DFT results

With DFT-r2SCAN, we obtain for substitutional F on the O site in monoclinic HfO2 (threefold-coordinated O site, -1 charge state) a shortest F–Hf interatomic distance of 2.10 Å, a distance between F and its 2nd closest neighboring Hf atom of 2.18 Å, a separation between fluorine and its 3rd closest neighbouring hafnium atom of 2.25 Å, a shortest F–O interatomic distance of 2.50 Å and a distance between F and its 2nd closest neighboring O atom of 2.56 Å.